First-principles data

optB86b-vdW on r2SCAN geometries predicts that Au migration by the vacancy mechanism in VN in P-6m2 (on N's site, paired with a vacancy of N) (remark: not checked against measurements; an upper bound; activation energies built on it missed their lab check) has a migration barrier within the (001) plane of 3.62 eV, an upper limit on the migration energy for diffusion in all three dimensions of 3.68 eV and a peak energy of the highest impurity–vacancy exchange step, measured from the most strongly bound impurity–vacancy pair of 1.65 eV.

DFT (PBEsol) gives vacancy-mediated Cr diffusion on the Ta sublattice in tantalum in Im-3m (path: the lowest for long-range travel) a diffusion barrier of 1.42 eV.

DFT (PBEsol) gives S hopping between interstitial positions in rutile germanium dioxide (path: the lowest for long-range travel along one line, charge 0) (remark: not checked against measurements) a diffusion barrier of 0.68 eV.

RPBE on r2SCAN geometries gives Ge migration by the vacancy mechanism in IrAl in Pm-3m (on Al's site, paired with a vacancy of Al) (remark: not checked against measurements; an upper bound; activation energies built on it missed their lab check) a migration barrier in all three dimensions of 2.23 eV and a peak energy of the highest impurity–vacancy exchange step, measured from the most strongly bound impurity–vacancy pair of 1.37 eV.